Computed values

formula, space group, case, method, thermoelectric power at 600 K and a carrier density of 1e+18 cm⁻³ [μV K⁻¹], thermoelectric power at 600 K and a carrier density of 1e+19 cm⁻³ [μV K⁻¹], thermoelectric power at 600 K and a carrier density of 1e+20 cm⁻³ [μV K⁻¹], thermoelectric power at 600 K and a carrier density of 1e+21 cm⁻³ [μV K⁻¹]
layered LiO2Rh, R-3m, free carriers (electrons), r²SCAN+SOC, -766, -568, -371, -184
ZnGa2SeS3, P1, holes, r²SCAN+SOC, 679, 482, 293, 144